Calculated properties

formula & space group & method & remark & formation energy per atom [eV atom⁻¹] & experiment \\
\hline
AgGaTe2 & P1 & optB88-vdW & doubtful: it includes the strain energy of another functional's geometry & -0.13 & AgGaTe2 (I-42d): formation enthalpy -140.2 kJ/mol \\
NbMoB$_{2}$ (niobium molybdenum boride) & Amm2 & PBEsol & - & -0.71 & - \\